Simulation summary

RhPt12Sb3 (P4/mmm); r2SCAN; total DOS at the Fermi energy calculated with SOC 0.72 per eV per atom
K2UO2I4 (C2/m); r2SCAN+rVV10; average electron effective mass 23.00 m₀
CuMgVO4 (Cmcm); HSE06; theoretical band gap E_g 2.64 eV
La5Sc4 (I4/mmm); r2SCAN; D(E_F) 1.36 per eV per atom
LaRh2In5 (Immm); r2SCAN; heat of formation -0.55 eV atom⁻¹
Pb3O(OH)2I2 (C2/m); r2SCAN; average Bader volume per Pb atom 25.5 Å³; average Bader volume per O atom 15.7 Å³; average Bader volume per H atom 4.0 Å³; average Bader volume per I atom 50.1 Å³
Y10PtIn3 (P63/mmc); r2SCAN; electron count per formula unit in the interstitial region 0.55
LiSbBr6 (C2/m); r2SCAN+rVV10 shifted to the HSE06 gap; theoretical offset of the absorption onset above the band gap 0.42 eV; lowest photon energy with direct absorption coefficient α_dir ≥ 10 μm⁻¹ 2.49 eV; 589 nm absorption coefficient due to k-conserving transitions 3.4 per μm; η_max of an ideal 0.5 μm thick solar cell (direct transitions only) 19.3 %